| Formula | Space group | Case | Functional | Result |
|---|---|---|---|---|
| AlB3N4 | Pmm2 | at 2 GPa | GFN1-xTB (tight binding) | calculated band gap 0.53 eV |
| Hf2Ta3C5 | R-3m | - | PBE | volume 11.7 Å³/atom |
| CaHfAu8Sb4 | C2/m | - | vdW-DF | density of states within about 0.4 eV of the Fermi level 0.412 states/eV per atom |
| Cd5HgS6 | Cm | +1.5% (001) biaxial strain, out-of-plane dimension fixed | PET-OMat-S+D3(BJ) (machine-learned potential) | energy relative to the unstrained cell 4.592 meV/atom; mean in-plane stress, positive in tension 1.877 GPa |